Calculated properties

At the LDA level, CoRb5TeO2 in P4/mmm shows a largest spin moment on one atom of 1.683 μB.